DFT results

Q: What does ωB97M-V//ωB97X-D3(BJ) give for gaseous VCpF⁺ (triplet, cation of: (cyclopentadienyl)fluorovanadium) (remark: the singlet is spin-contaminated, so the true gap is probably about twice this)?
A: The singlet–triplet electronic energy gap (E_S − E_T) is 0.41 eV.